| compound | space group | experiment | method | calculated band gap [eV] |
|---|---|---|---|---|
| La2Pt4Sr3Zn2 | P-3m1, No. 164 | - | r²SCAN+rVV10 | 0.00 |
| AsCl5Sr4 | C2/m, No. 12 | - | HSE06 | 2.89 |
| YTeO4F | C2/m | - | r2SCAN | 3.59 |
| LaRhSb | P6_3/mmc, No. 194 | LaRhSb (Pnma): band gap = 0 eV (a metal, no gap) | r²SCAN+rVV10 | 0.00 |
| GeO5SrTi | C2/c, No. 15 | - | r2SCAN | 3.25 |
| NH4InBr4 | I41/a | - | HSE06 | 4.01 |
| O16SrV4Y3 | P-4m2, No. 115 | - | HSE06 | 0.21 |
| K2MgPt2O6 | C2/m | - | HSE06 | 3.73 |